Computed values

Cr3Fe in Fm-3m by DFT-r2SCAN (remark: not the ground state) → magnetization M 0.57 Bohr magnetons per atom
Ba2ZrTiO6 in Cm, No. 8, neutral point defect v_O (next to 2 Zr), periodic cell with 30 atoms by DFT-PBEsol → average outward displacement of the defect's nearest neighbors 0.056 Å, max. displacement of host atoms 0.122 Å